Compound; System; Method; Remark; Result
ZrO2:La (Pca2₁, 6.25% cation-site substitution, 1.56% of O sites vacant for charge balance); (001) layer biaxially strained by -1%, one Zr30La2O63 quasirandom cell, no configurational averaging; r2SCAN+rVV10; -; "mean Bader net atomic charge on lanthanum 2.14 e; mean Bader net atomic charge on zirconium 2.68 e; mean Bader net atomic charge on oxygen -1.34 e"
antipolar orthorhombic (Pbca) ZrO2 with La on 6.25% of the cation sites, Ge on 3.12% of the cation sites and compensating vacancies on 1.56% of the O sites; stress-free, one quasi-random Zr29La2GeO63 cell; r2SCAN+rVV10; -; "mean Bader net atomic charge on lanthanum 2.14 e; mean Bader net atomic charge on zirconium 2.68 e; mean Bader net atomic charge on germanium 2.49 e; mean Bader net atomic charge on oxygen -1.34 e"
antipolar o-Hf0.5Zr0.5O2 (Pbca) with 6.25% La cation substitution compensated by 1.56% vacancies on the O sublattice; in-plane lattice fixed to the polar phase's (001) plane at -2% biaxial strain, most stable orientation of this phase, one Hf15Zr15La2O63 special quasirandom structure; r2SCAN+rVV10; -; "mean Bader net atomic charge on lanthanum 2.14 e; mean Bader net atomic charge on hafnium 2.72 e; mean Bader net atomic charge on zirconium 2.68 e; mean Bader net atomic charge on oxygen -1.35 e"
P42/nmc tetragonal Hf0.5Zr0.5O2, La on 18.8% of cation sites, compensating O vacancies on 4.69% of O sites; unstressed, disorder represented by a single Hf13Zr13La6O61 quasirandom cell; r2SCAN+rVV10; "the tetragonal cell is distorted, and is tetragonal only on average; nearer to cubic than to tetragonal"; "mean Bader net atomic charge on lanthanum 2.16 e; mean Bader net atomic charge on hafnium 2.72 e; mean Bader net atomic charge on zirconium 2.68 e; mean Bader net atomic charge on oxygen -1.36 e"
P21/c HfO2 with 12.5% of the cations replaced by La and 6.25% by Mo; unstressed, disorder represented by a single Hf26La4Mo2O64 quasirandom cell; r2SCAN+rVV10; the monoclinic phase is strongly distorted; "mean Bader net atomic charge on lanthanum 2.16 e; mean Bader net atomic charge on hafnium 2.72 e; mean Bader net atomic charge on molybdenum 2.89 e; mean Bader net atomic charge on oxygen -1.33 e"
Hf0.5Zr0.5O2 in the polar orthorhombic Pca2_1 structure with La replacing 6.25% of the cations and O vacancies on 1.56% (compensating) and 1.56% (uncompensated) of the O sites; unstressed, disorder represented by a single Hf15Zr15La2O62 quasirandom cell; r2SCAN+rVV10; -; "mean Bader net atomic charge on lanthanum 2.04 e; mean Bader net atomic charge on hafnium 2.70 e; mean Bader net atomic charge on zirconium 2.64 e; mean Bader net atomic charge on oxygen -1.36 e"
P21/c ZrO2 with 3.12% of the cations replaced by La and 3.12% by Nb; unstressed, disorder represented by a single Zr30LaNbO64 quasirandom cell; r2SCAN+rVV10; -; "mean Bader net atomic charge on lanthanum 2.14 e; mean Bader net atomic charge on zirconium 2.68 e; mean Bader net atomic charge on niobium 2.87 e; mean Bader net atomic charge on oxygen -1.34 e"
antipolar orthorhombic (Pbca) HfO2 with La on 6.25% of the cation sites and compensating vacancies on 1.56% of the O sites; stress-free, one quasi-random Hf30La2O63 cell; r2SCAN+rVV10; -; "mean Bader net atomic charge on lanthanum 2.13 e; mean Bader net atomic charge on hafnium 2.73 e; mean Bader net atomic charge on oxygen -1.36 e"
Hf0.5Zr0.5O2:La (Pca2₁, 12.5% cation-site substitution, 3.12% of O sites vacant for charge balance); (111) layer biaxially strained by 0%, one Hf14Zr14La4O62 quasirandom cell, no configurational averaging; r2SCAN+rVV10; -; "mean Bader net atomic charge on lanthanum 2.15 e; mean Bader net atomic charge on hafnium 2.73 e; mean Bader net atomic charge on zirconium 2.67 e; mean Bader net atomic charge on oxygen -1.36 e"
La/Ta co-doped tetragonal ZrO2 (P42/nmc) with 6.25% La and 6.25% Ta on the cation sites; unstressed, disorder represented by a single Zr28La2Ta2O64 quasirandom cell; r2SCAN+rVV10; -; "mean Bader net atomic charge on lanthanum 2.16 e; mean Bader net atomic charge on zirconium 2.70 e; mean Bader net atomic charge on tantalum 2.99 e; mean Bader net atomic charge on oxygen -1.34 e"
polar orthorhombic ZrO2 (space group Pca2_1) with 6.25% of the cations replaced by La and 6.25% by Nb; (001) layer biaxially strained by -2%, one Zr28La2Nb2O64 quasirandom cell, no configurational averaging; r2SCAN+rVV10; -; "mean Bader net atomic charge on lanthanum 2.14 e; mean Bader net atomic charge on zirconium 2.68 e; mean Bader net atomic charge on niobium 2.88 e; mean Bader net atomic charge on oxygen -1.33 e"
P42/nmc tetragonal ZrO2, La on 12.5% of cation sites, compensating O vacancies on 3.12% of O sites; in-plane lattice fixed to the polar phase's (001) plane at -2% biaxial strain, most stable orientation of this phase, one Zr28La4O62 special quasirandom structure; r2SCAN+rVV10; the tetragonal cell is distorted, and is tetragonal only on average; "mean Bader net atomic charge on lanthanum 2.14 e; mean Bader net atomic charge on zirconium 2.69 e; mean Bader net atomic charge on oxygen -1.35 e"
antipolar Pbca Hf0.5Zr0.5O2 co-doped with 3.12% La and 3.12% Y on the cation sublattice and charge-compensated by 1.56% vacancies on the O sublattice; unstressed, disorder represented by a single Hf15Zr15LaYO63 quasirandom cell; r2SCAN+rVV10; -; "mean Bader net atomic charge on lanthanum 2.12 e; mean Bader net atomic charge on hafnium 2.72 e; mean Bader net atomic charge on zirconium 2.69 e; mean Bader net atomic charge on yttrium 2.25 e; mean Bader net atomic charge on oxygen -1.36 e"
HfO2:La (Pca2₁, 6.25% cation-site substitution, 1.56% of O sites vacant for charge balance); (111) layer biaxially strained by 0%, one Hf30La2O63 quasirandom cell, no configurational averaging; r2SCAN+rVV10; -; "mean Bader net atomic charge on lanthanum 2.14 e; mean Bader net atomic charge on hafnium 2.73 e; mean Bader net atomic charge on oxygen -1.37 e"
polar Pca2₁ ZrO2 with cation-site La and anion-site F fractions of 3.12% and 1.56% respectively; unstressed, disorder represented by a single Zr31LaO63F quasirandom cell; r2SCAN+rVV10; -; "mean Bader net atomic charge on lanthanum 2.17 e; mean Bader net atomic charge on zirconium 2.69 e; mean Bader net atomic charge on oxygen -1.34 e; mean Bader net atomic charge on fluorine -0.81 e"
La–Si co-doped polar o-phase ZrO2 (Pca2_1) with La on 6.25% and Si on 3.12% of cation sites, compensated by vacancies on 1.56% of O sites; unstressed, disorder represented by a single Zr29La2SiO63 quasirandom cell; r2SCAN+rVV10; -; "mean Bader net atomic charge on lanthanum 2.15 e; mean Bader net atomic charge on zirconium 2.69 e; mean Bader net atomic charge on silicon 3.30 e; mean Bader net atomic charge on oxygen -1.36 e"
antipolar o-ZrO2 (Pbca) with 18.8% La cation substitution compensated by 4.69% vacancies on the O sublattice; unstressed, disorder represented by a single Zr26La6O61 quasirandom cell; r2SCAN+rVV10; -; "mean Bader net atomic charge on lanthanum 2.15 e; mean Bader net atomic charge on zirconium 2.67 e; mean Bader net atomic charge on oxygen -1.35 e"
P21/c monoclinic Hf0.5Zr0.5O2 with 6.25% La and 6.25% Y cation-site substitution and 3.12% compensating O-site vacancies; unstressed, disorder represented by a single Hf14Zr14La2Y2O62 quasirandom cell; r2SCAN+rVV10; -; "mean Bader net atomic charge on lanthanum 2.14 e; mean Bader net atomic charge on hafnium 2.71 e; mean Bader net atomic charge on zirconium 2.67 e; mean Bader net atomic charge on yttrium 2.25 e; mean Bader net atomic charge on oxygen -1.36 e"
polar orthorhombic (Pca21) HfO2 with La on 12.5% of the cation sites, Ge on 6.25% of the cation sites and compensating vacancies on 3.12% of the O sites; stress-free, one quasi-random Hf26La4Ge2O62 cell; r2SCAN+rVV10; the polar phase is strongly distorted; "mean Bader net atomic charge on lanthanum 2.15 e; mean Bader net atomic charge on hafnium 2.72 e; mean Bader net atomic charge on germanium 2.50 e; mean Bader net atomic charge on oxygen -1.36 e"
polar orthorhombic (Pca21) Hf0.5Zr0.5O2 with La on 12.5% of the cation sites and compensating vacancies on 3.12% of the O sites; stress-free, one quasi-random Hf14Zr14La4O62 cell; r2SCAN+rVV10; -; "mean Bader net atomic charge on lanthanum 2.15 e; mean Bader net atomic charge on hafnium 2.73 e; mean Bader net atomic charge on zirconium 2.67 e; mean Bader net atomic charge on oxygen -1.36 e"
P21/c monoclinic Hf0.5Zr0.5O2 with 6.25% La and 6.25% Sc cation-site substitution and 3.12% compensating O-site vacancies; unstressed, disorder represented by a single Hf14Zr14La2Sc2O62 quasirandom cell; r2SCAN+rVV10; -; "mean Bader net atomic charge on lanthanum 2.15 e; mean Bader net atomic charge on hafnium 2.71 e; mean Bader net atomic charge on zirconium 2.68 e; mean Bader net atomic charge on scandium 2.11 e; mean Bader net atomic charge on oxygen -1.35 e"
P21/c Hf0.5Zr0.5O2 with 6.25% of the cations replaced by La and 6.25% by Ta; unstressed, disorder represented by a single Hf14Zr14La2Ta2O64 quasirandom cell; r2SCAN+rVV10; -; "mean Bader net atomic charge on lanthanum 2.14 e; mean Bader net atomic charge on hafnium 2.72 e; mean Bader net atomic charge on zirconium 2.68 e; mean Bader net atomic charge on tantalum 3.03 e; mean Bader net atomic charge on oxygen -1.34 e"
tetragonal (P42/nmc) ZrO2 with La on 12.5% of the cation sites, Ce on 6.25% of the cation sites and compensating vacancies on 3.12% of the O sites; stress-free, one quasi-random Zr26La4Ce2O62 cell; r2SCAN+rVV10; the tetragonal cell is distorted, and is tetragonal only on average; "mean Bader net atomic charge on lanthanum 2.16 e; mean Bader net atomic charge on zirconium 2.68 e; mean Bader net atomic charge on cerium 2.41 e; mean Bader net atomic charge on oxygen -1.34 e"
antipolar orthorhombic (Pbca) HfO2 with La on 6.25% of the cation sites and Nb on 6.25% of the cation sites; stress-free, one quasi-random Hf28La2Nb2O64 cell; r2SCAN+rVV10; -; "mean Bader net atomic charge on lanthanum 2.15 e; mean Bader net atomic charge on hafnium 2.73 e; mean Bader net atomic charge on niobium 2.88 e; mean Bader net atomic charge on oxygen -1.35 e"